DFT results

HSE06 hybrid DFT gives tetragonal CaPt2Ga2 (space group I4/mmm) a density of states N(E) averaged over approximately E_F ± 0.2 eV of 0.358 states/eV per atom.
DFT (PBEsol) gives the (110) surface of WMo2Co2 (space group I4mm) (8.8 Å film) a surface energy γ of 2.77 J/m^2.